| crystal | space group | system | theory | result |
|---|---|---|---|---|
| Mg2CdZn3O6 | P3m1 | - | LDA | volume per atom 9.8 Å^3/atom |
| Rb2AuAs | Cmcm | - | AM05 | E_f -0.43 eV/atom |
| CaAlAg₄ | F4̄3m, no. 216 | - | MACE-MPA-0 (machine-learned potential) | volume per atom 20.7 Å^3/atom |
| Ba₂AuIn₃ | Cm, no. 8 | at 4 GPa | LDA | theoretical band gap 0.00 eV |